| Formula | Symmetry | Case | Theory | E_vac − E_F [eV] |
|---|---|---|---|---|
| monoclinic Ag2Al | Cm | (010) facet, film 4.4 angstroms in thickness | r²SCAN | 4.41 |